When Mo(NtBu)2(NMe2)2 adsorbed on TiN(111), with a full layer of O in the places of the next N (coverage 0.68 per nm², intact) is calculated with rev-vdW-DF2 (remark: not checked against measurements; an idealized termination; a bond of the surface opens), the electronic adsorption energy ΔE_ads, exothermic negative is -1.72 eV.